a-InGaZnO₄ (low density, 5.24 g/cc), O atom (bonded to 2 Ga and 1 Zn; 2.98 Å from the defect) at an O vacancy with one H 2.8 Å away (charge -1; as H on metal; the missing O was bonded to 2 Ga and 2 Zn; the metals nearest to the vacant site are Ga at 1.5 Å, Ga at 1.6 Å, Zn at 2.5 Å, Zn at 2.8 Å and Ga at 3.6 Å) by r2SCAN (remark: not checked against measurements; a learned potential made the glass; metals trap two of the electrons, and in HSE06 such forms are almost never as stable as charge +1; without the cell's charged background, about 0.2 eV higher per unit of positive charge; with the core hole its sign may differ) → initial-state O 1s binding-energy shift (relative to its element's mean in the defect-free film) 0.23 eV, initial-state O 1s binding-energy shift (relative to the same atom without the defect) -0.16 eV
amorphous oxide of In and Ga in the atomic ratio 1:2, O atom (bonded to 2 In and 1 Ga; 2.94 Å from the defect) at an O vacancy (charge 0; the missing O was bonded to 1 In and 2 Ga; nearest metals In at 1.6 Å, Ga at 1.7 Å, Ga at 2.4 Å, Ga at 3.2 Å and Ga at 3.7 Å) by r2SCAN (remark: not checked against measurements; a learned potential made the glass; with the core hole its sign may differ) → initial-state O 1s binding-energy shift (relative to its element's mean in the defect-free film) 0.07 eV, initial-state O 1s binding-energy shift (relative to the same atom without the defect) -0.24 eV
amorphous oxide of Ga and Zn in the atomic ratio 2:1, O atom (bonded to 2 Ga and 1 Zn; 1.91 Å from the defect) at interstitial H (charge +1; as a hydroxyl; nearest metals Zn at 2.4 Å, Ga at 2.4 Å, Ga at 2.6 Å, Zn at 2.6 Å and Ga at 2.8 Å) by r2SCAN (remark: not checked against measurements; a learned potential made the glass; includes a lasting rearrangement of the glass; without the cell's charged background, about 0.2 eV higher per unit of positive charge; with the core hole its sign may differ) → initial-state O 1s binding-energy shift (relative to its element's mean in the defect-free film) 0.21 eV, initial-state O 1s binding-energy shift (relative to the same atom without the defect) -0.05 eV
In-Ga-Zn oxide (amorphous, 4:1:1 metal atomic ratio), O atom (bonded to 2 In, 1 Ga and 1 Zn; 3.44 Å from the defect) at interstitial H (charge -1; as H on metal; nearest metals In at 1.8 Å, Zn at 2.0 Å, In at 2.6 Å, Ga at 3.0 Å and Ga at 3.2 Å) by r2SCAN (remark: not checked against measurements; a learned potential made the glass; usually not the lowest form at this charge; without the cell's charged background, about 0.2 eV higher per unit of positive charge; with the core hole its sign may differ) → initial-state O 1s binding-energy shift (relative to its element's mean in the defect-free film) 0.13 eV, initial-state O 1s binding-energy shift (relative to the same atom without the defect) 0.12 eV